Calculated properties

At the r²SCAN level, NiSi(212)/Si(001) interface with interstitial O (1.69·10¹⁴ at./cm²) (remark: another sort of site lies lower; the contact is strongly strained; an idealized interface; this method failed its lab check) shows a segregation energy relative to bulk silicon of -0.80 eV, a segregation energy E_seg from the NiSi interior of -3.25 eV and a transfer energy from bulk Si to bulk NiSi of 2.44 eV.
According to r²SCAN, O interstitial defect at the TiSi2 (C54)(010) / Si(001) interface (1.35·10¹⁴ at./cm²) (remark: the contact is strongly strained; an idealized interface; this method failed its lab check) has a segregation energy relative to bulk silicon of -0.70 eV, an energy change on moving the dopant from bulk C54-phase TiSi2 to the interface of -1.93 eV and a dopant transfer energy from bulk Si to bulk C54-TiSi2 of 1.23 eV.
At the HSE06 level, interfacial C occupying the N site in the TiN(111)/GaN(10-10) junction (3.03·10¹⁴ at./cm²) (remark: the contact is strongly strained; the reference site may not be converged; a lone dopant may differ; an idealized interface; the same calculation in r2SCAN failed its lab check on Si and Ge) shows a segregation energy E_seg from the GaN interior of -1.82 eV, a segregation energy E_seg from the TiN interior of 0.72 eV and an E(dopant in TiN) − E(dopant in GaN) of -2.54 eV.
According to r²SCAN, C_Si substitutional impurity at the NiSi2(110)∥Si(110) interface (0.8·10¹⁴ at./cm²) (remark: another sort of site lies lower; an idealized interface; this method failed its lab check) has a segregation energy relative to bulk silicon of -0.32 eV, a segregation energy E_seg from the NiSi2 interior of -2.77 eV and an n-type SBH modulation by the interfacial dopant, relative to the undoped contact of 0.02 eV.
According to r²SCAN, Br in an interfacial interstitial site of the Si0.5Ge0.5/Ge(001) heterostructure (0.78·10¹⁴ at./cm²) (remark: the alloy is an ordered stand-in) has a segregation energy relative to bulk germanium of -0.16 eV and a segregation energy E_seg from the Si0.5Ge0.5 interior of 0.10 eV.
At the r²SCAN level, Be substituting for Ge or Si at the Si0.75Ge0.25/Si(110) heterointerface (0.6·10¹⁴ at./cm²) (remark: the alloy is an ordered stand-in) shows a segregation energy relative to bulk silicon of -0.29 eV and a segregation energy E_seg from the Si0.75Ge0.25 interior of 0.04 eV.
According to r²SCAN, oxygen in an interstitial site at the interface of a NiSi2(111) film on Si(111) with type-B orientation (0.49·10¹⁴ at./cm²) (remark: an idealized interface; this method failed its lab check) has a segregation energy relative to bulk silicon of 0.08 eV, a segregation energy E_seg from the NiSi2 interior of -1.40 eV and an n-type SBH modulation by the interfacial dopant, relative to the undoped contact of -0.01 eV.
According to HSE06, Zr_Ni substitutional defect at the interface between NiSi2(110) and Si(110) (1.59·10¹⁴ at./cm²) (remark: another sort of site lies lower; an idealized interface; the same calculation in r2SCAN failed its lab check) has a segregation energy E_seg from the NiSi2 interior of -1.19 eV and an n-type SBH modulation by the interfacial dopant, relative to the undoped contact of -0.20 eV.
According to r²SCAN, B replacing Ge or Si at the interface between Ge and the Si(111) substrate (1.95·10¹⁴ at./cm²) has a segregation energy relative to bulk silicon of -0.48 eV, a segregation energy relative to bulk germanium of 0.11 eV and a partitioning energy (bulk Ge minus bulk Si) of -0.59 eV.
At the HSE06 level, La in place of Ni at the interface of NiSi2(001) on Si(001) (1.69×10¹⁴ per cm²) (remark: another sort of site lies lower; a lone dopant may differ; an idealized interface; the same calculation in r2SCAN failed its lab check) shows a segregation energy E_seg from the NiSi2 interior of -3.38 eV.
At the HSE06 level, As_Ge at the NiGe(212)/Ge(001) interface (1.55·10¹⁴ at./cm²) (remark: the contact is strongly strained; the reference site may not be converged; an idealized interface; the same calculation in r2SCAN failed its lab check) shows a segregation energy relative to bulk germanium of -0.93 eV, a segregation energy E_seg from the NiGe interior of -0.27 eV and a transfer energy from bulk Ge to bulk NiGe of -0.66 eV.
At the r²SCAN level, Bi in place of Si at the interface of ScSi(010) on Si(001) (0.42×10¹⁴ per cm²) (remark: an idealized interface; this method failed its lab check) shows a segregation energy relative to bulk silicon of -0.64 eV and a segregation energy E_seg from the ScSi interior of -0.20 eV.
According to r²SCAN, the InAs/GaSb(001) heterostructure with an interfacial Ga atom replaced by Sc (1.33·10¹⁴ at./cm²) has a segregation energy E_seg from the GaSb interior of -0.08 eV and a shift in band alignment of InAs with respect to GaSb of -0.03 eV.
According to r²SCAN, Al substituting for Si at the C54-TiSi2(010)/Si(001) interface (1.35·10¹⁴ at./cm²) (remark: the contact is strongly strained; the reference site may not be converged; an idealized interface; this method failed its lab check) has a segregation energy relative to bulk silicon of -1.66 eV, an energy change on moving the dopant from bulk C54-phase TiSi2 to the interface of -0.83 eV and a dopant transfer energy from bulk Si to bulk C54-TiSi2 of -0.83 eV.
According to HSE06, Zr substituting for Co at the CoSi2(001)/Si(001) interface with a half monolayer of Co (1.69·10¹⁴ at./cm²) (remark: another sort of site lies lower; the contact is strongly strained; a lone dopant may differ; an idealized interface; the same calculation in r2SCAN failed its lab check) has a segregation energy E_seg from the CoSi2 interior of -2.05 eV.
According to r²SCAN, Mg substituting for Ga or In at the In0.25Ga0.75As/GaAs(001) interface (0.78·10¹⁴ at./cm²) has a segregation energy E_seg from the GaAs interior of -0.18 eV and a segregation energy E_seg from the In0.25Ga0.75As interior of 0.07 eV.
According to r²SCAN, Te in place of P at the interface of In0.5Al0.5P on In0.5Ga0.5P(001) (1.55×10¹⁴ per cm²) has a segregation energy E_seg from the In0.5Ga0.5P interior of 0.04 eV, a segregation energy E_seg from the In0.5Al0.5P interior of -0.10 eV and an E(dopant in In0.5Al0.5P) − E(dopant in In0.5Ga0.5P) of 0.14 eV.
At the r²SCAN level, C in place of Ge or Si at the interface of SiO2 on Si0.5Ge0.5(001) (1.62×10¹⁴ per cm²) (remark: an idealized interface; this method failed its lab check) shows a segregation energy E_seg from the Si0.5Ge0.5 interior of -0.99 eV and an electron potential energy step due to the dopant, SiO2 side minus Si0.5Ge0.5 side of -0.02 eV.
At the r²SCAN level, SiO2/Si(111) graded interface with B substituted for Si (1.95·10¹⁴ at./cm²) (remark: a nearly equal site gives another shift; an idealized interface; this method failed its lab check) shows a segregation energy relative to bulk silicon of -0.12 eV.
According to r²SCAN, Se substituting for Si at the C49-TiSi2(010)/Si(001) interface (1.69·10¹⁴ at./cm²) (remark: the contact is strongly strained; the reference site may not be converged; a lone dopant may differ; an idealized interface; this method failed its lab check) has a segregation energy relative to bulk silicon of -2.84 eV, a segregation energy referenced to the C49-TiSi2 interior (negative favours the interface) of -2.66 eV and a ΔE_partition (Si → C49-TiSi2) of -0.18 eV.
According to HSE06, Se substituting for Ge or Si at the Si0.75Ge0.25/Si(001) heterointerface (1.69·10¹⁴ at./cm²) (remark: the alloy is an ordered stand-in) has a segregation energy relative to bulk silicon of -0.05 eV, a segregation energy E_seg from the Si0.75Ge0.25 interior of 0.01 eV and a transfer energy from bulk Si to bulk Si0.75Ge0.25 of -0.06 eV.
At the HSE06 level, the In0.5Al0.5As/In0.5Ga0.5As(001) heterostructure with an interfacial As atom replaced by P (1.44·10¹⁴ at./cm²) shows a segregation energy E_seg from the In0.5Ga0.5As interior of -0.06 eV, a segregation energy E_seg from the In0.5Al0.5As interior of 0.00 eV, an E(dopant in In0.5Al0.5As) − E(dopant in In0.5Ga0.5As) of -0.06 eV and a shift in band alignment of In0.5Al0.5As with respect to In0.5Ga0.5As of 0.00 eV.
According to r²SCAN, interfacial Cl interstitial, TiN(001) on Si(001) (0.67·10¹⁴ at./cm²) (remark: the contact is strongly strained; an idealized interface; this method failed its lab check) has a segregation energy relative to bulk silicon of -3.20 eV and a segregation energy E_seg from the TiN interior of -10.28 eV.
At the r²SCAN level, Be in place of Ga at the interface of Au(001) on GaAs(001) (0.78×10¹⁴ per cm²) (remark: a nearly equal site gives another shift; the reference site may not be converged; an idealized interface; this method failed its lab check on Si and Ge) shows a segregation energy E_seg from the GaAs interior of -0.29 eV.
According to HSE06, substitutional Bi on the Si site at the type-B CoSi2/Si(111) interface (1.95·10¹⁴ at./cm²) (remark: the contact is strongly strained; an idealized interface; the same calculation in r2SCAN failed its lab check) has a segregation energy relative to bulk silicon of -0.97 eV, a segregation energy E_seg from the CoSi2 interior of -1.91 eV and a transfer energy from bulk Si to bulk CoSi2 of 0.93 eV.
At the r²SCAN level, Ge in place of Si at the interface of WSi2(110) on Si(001) (1.12×10¹⁴ per cm²) (remark: an idealized interface; this method failed its lab check) shows a segregation energy relative to bulk silicon of -0.11 eV, a segregation energy E_seg from the WSi2 interior of -0.87 eV, a transfer energy from bulk Si to bulk WSi2 of 0.76 eV and an n-type SBH modulation by the interfacial dopant, relative to the undoped contact of -0.01 eV.
At the r²SCAN level, In_Si at the NiSi(010)/Si(001) interface (0.84·10¹⁴ at./cm²) (remark: an idealized interface; this method failed its lab check) shows a segregation energy relative to bulk silicon of -1.21 eV, a segregation energy E_seg from the NiSi interior of -0.61 eV and an n-type SBH modulation by the interfacial dopant, relative to the undoped contact of 0.04 eV.
According to r²SCAN, C substituting for Si at the C54-TiSi2(311)/Si(111) interface (0.43·10¹⁴ at./cm²) (remark: another sort of site lies lower; the contact is strongly strained; an idealized interface; this method failed its lab check) has a segregation energy relative to bulk silicon of -0.84 eV and an energy change on moving the dopant from bulk C54-phase TiSi2 to the interface of -2.18 eV.
At the r²SCAN level, H as an interstitial at the interface of CoSi2(111) on Si(111), type A (0.65×10¹⁴ per cm²) (remark: the contact is strongly strained; an idealized interface; this method failed its lab check) shows a segregation energy relative to bulk silicon of -0.87 eV and a segregation energy E_seg from the CoSi2 interior of -0.08 eV.
According to r²SCAN, F as an interstitial at the interface of SiO2 on Si(110), abrupt model (0.8×10¹⁴ per cm²) (remark: another sort of site lies lower; an idealized interface; this method failed its lab check) has a segregation energy relative to bulk silicon of -1.33 eV and an electron potential energy step due to the dopant, SiO2 side minus Si side of 0.13 eV.
According to HSE06, WSi2(110)/Si(111) junction with Pt replacing W at the interface (1.95·10¹⁴ at./cm²) (remark: another sort of site lies lower; the contact is strongly strained; a lone dopant may differ; an idealized interface; the same calculation in r2SCAN failed its lab check) has a segregation energy E_seg from the WSi2 interior of -1.88 eV.
According to r²SCAN, the Al0.25Ga0.75As/GaAs(001) heterostructure with an interfacial As atom replaced by C (0.78·10¹⁴ at./cm²) has a segregation energy E_seg from the GaAs interior of -0.12 eV and a segregation energy E_seg from the Al0.25Ga0.75As interior of -0.04 eV.